Simulation summary

Nb4Zn3Al6Si3 (Pmm2) was studied in GGA-PBE, where its volume equals 15.5 Å³/atom.

Within GGA-PBEsol, a neutral missing Cd atom (v_Cd) in ScCdInO4 (R3m) (49 atoms per supercell, pure elements as reference) is found to have a formation energy of 5.48 eV.

Within r²SCAN, neutral interstitial O (O_i) in Zr3Ag (Pm-3m) (32-atom supercell) is found to have a density of states within about 0.4 eV of the Fermi level of 1.099 states/eV per atom.

A neutral S antisite on the Sn site (S_Sn) (next to 3 S and 3 Se) in ordered SnS1.25Se0.75 (R3m) (24 atoms per supercell, pure elements as reference) was studied in r²SCAN, where its formation energy equals 3.07 eV.